WMoO$_{6}$ (Amm2) | rev-vdW-DF2 | ΔE$_{f}$ -2.14 eV atom⁻¹
PdSi (P2$_{1}$3), (001)-oriented surface, film thickness 7.3 Å | DFT (PBE) | mean nearest-neighbour (NN) spacing 2.477 Å | film thickness (nucleus to nucleus) 5.554 Å | smallest interatomic separation 2.425 Å
ZrPCl (P3m1), neutral chlorine monovacancy, +0.8% biaxial strain in the (0001) plane, 27-atom supercell | DFT-LDA | computed widest band gap in the vicinity of the Fermi level 1.155 eV | computed energy separation between the highest filled and lowest empty states 0.000 eV
Sb$_{4}$Se$_{3}$Te$_{3}$ (Pm), chlorine atom occupying a selenium lattice site (site 1 of 3), with 16.7% chlorine | PBE+D3(BJ) | a 7.197 Å | b lattice parameter 4.266 Å | length of lattice vector c 9.763 Å | ⟨d$_{NN}$⟩ (dopant site, 3-fold coordination) 2.910 Å | relative change in mean atomic volume 0.864 %
Sb$_{2}$S$_{3}$ (C2/m) | HSE06 hybrid DFT | computed widest band gap in the vicinity of the Fermi level 1.822 eV | computed energy separation between the highest filled and lowest empty states 1.822 eV [measured: Sb2S3 (orthorhombic): band gap 1.7 eV (0 K, approximate)]
Fe$_{3}$Ni (Cmmm), (010)-oriented surface, film thickness 7.8 Å | DFT (PBEsol) | net magnetization 2.16 μ_B/atom
AlAs, (110)-oriented surface, film thickness 6.1 Å | r2SCAN+rVV10 | CBM depth below vacuum 5.06 eV [measured: AlAs (zincblende, F-43m): electron affinity 3.5 eV (298 K)]
SiGe$_{5}$ (I$\bar{4}$m2) | r2SCAN meta-GGA | ΔE$_{f}$ 0.01 eV atom⁻¹
Ge-III, (001)-oriented surface, H-terminated 7.2 Å slab | DFT (PBE) | surface energy referenced to the bulk and molecular H$_{2}$ 0.479 J/m^2
YAlO3 (P3m1) | RPBE | hole effective mass m$_{h}$* harmonically averaged over directions 1.342 m_e
NaCuSe (P4/nmm) | HSE06 hybrid DFT | computed band gap E$_{g}$ 1.27 eV
InGaAl₄B₂P₈ (Pm, No. 6) | DFT (PBE) | electron effective mass m* 0.36 m_e
alpha-cristobalite SiO$_{2}$, neutral oxygen monovacancy, 24-site supercell, μ_O at the O-rich limit | DFT (PBE) (remark: doubtful: it includes the strain energy of another functional's geometry) | defect formation energy 4.84 eV
SnPtSe$_{4}$ (P2/m), antimony atom occupying a selenium lattice site (next to 1 Pt and 2 Sn), 1 out of 16 | DFT-LDA (remark: doubtful: it includes the strain energy of another functional's geometry) | substitution energy 0.87 eV
InAlS3 (R32) | DFT (PBE) | a 6.385 Å | length of lattice vector c 17.10 Å
Ge3Si (P1), As substituting for Ge (site 1 of 9), 1 in 27 | DFT (PBEsol) | substitution energy 0.57 eV
BiSbTe$_{3}$ (P2/m), 2D slab, layer count 1 | MACE-MPA-0 (machine-learned potential) (remark: doubtful: it includes the strain energy of another functional's geometry) | energy of cleavage 0.05 J/m^2
CdTe, (110)-oriented surface, film thickness 11.5 Å | DFT (PBEsol) | mean nearest-neighbour (NN) spacing 2.774 Å | film thickness (nucleus to nucleus) 9.590 Å | smallest interatomic separation 2.754 Å
Ga$_{3}$Te$_{2}$Se, 2D slab | HSE06 hybrid DFT | CBM depth below vacuum 3.22 eV
hcp Co, (0001)-oriented surface, film thickness 9.9 Å | EAM (force field) | surface energy γ 2.31 J/m^2 [measured: Co (β (HCP), P63/mmc): mean surface energy 2.1 J/m²]
TiSeTe (P-6m2) | r2SCAN meta-GGA | N(E) within ~0.4 eV of E$_{F}$ 0.548 states/eV per atom
MgZnTe$_{2}$ (P$\bar{4}$m2) | PBE0 (remark: doubtful: it includes the strain energy of another functional's geometry) | excess enthalpy over a mechanical mixture of F$\bar{4}$3m ZnTe and F$\bar{4}$3m MgTe 13.38 meV atom⁻¹
layered LiNbO$_{2}$, (11$\bar{2}$0)-oriented surface, film thickness 4.3 Å | HSE06 hybrid DFT | CBM depth below vacuum 2.60 eV
PbCdSe$_{2}$ (P3m1), neutral cadmium antisite on the lead site (site 2 of 2), 32-atom simulation cell, with respect to the elemental phases | rev-vdW-DF2 | defect formation energy 0.45 eV
Al$_{3}$As$_{2}$P (Cmc2$_{1}$) | r2SCAN meta-GGA (remark: doubtful) | electron effective mass m* 0.32 m_e
Cd$_{5}$HgS$_{3}$Te$_{3}$ (P3m1), arsenic atom occupying a tellurium lattice site (site 2 of 3), 1 out of 9 | r2SCAN meta-GGA (remark: doubtful) | net spin magnetic moment per cell 0.311 Bohr magnetons | maximum spin magnetic moment on a single atom 0.049 Bohr magnetons
NbSiC$_{2}$ (P3m1) | r2SCAN meta-GGA | N(E) within ~0.4 eV of E$_{F}$ 0.329 states/eV per atom
t-Se, neutral copper at an interstitial site, 27-atom simulation cell, with respect to the elemental phases | DFT-LDA (remark: doubtful: it includes the strain energy of another functional's geometry) | defect formation energy 0.85 eV
A15 V$_{3}$Ga | DFT (PBE) | ΔE$_{f}$ -0.17 eV atom⁻¹
In$_{3}$GaSe$_{4}$ (Pm), 2D slab, 2 monolayers | HSE03 | computed smallest direct gap 1.659 eV
Hf$_{2}$Zr$_{2}$CN$_{3}$ (R$\bar{3}$m), neutral zirconium monovacancy, 32-atom simulation cell, with respect to the elemental phases | optB88-vdW (remark: doubtful: it includes the strain energy of another functional's geometry) | defect formation energy 3.29 eV
MgHgSeTe (R3m), neutral magnesium antisite on the tellurium site, 28-atom simulation cell, with respect to the elemental phases | MACE-MPA-0+D3(BJ) (machine-learned potential) | defect formation energy 0.26 eV